{"compound": "magnesium gallium selenide", "space_group": "#121", "method": "PBEsol", "remark": "without LO-TO splitting", "highest zone-center phonon [cm⁻¹]": 287}
{"compound": "KLiCu2Br4", "space_group": "I222", "system": "-0.5% uniaxial strain along [010]", "method": "HSE06", "remark": "without LO-TO splitting", "highest zone-center phonon [cm⁻¹]": 300}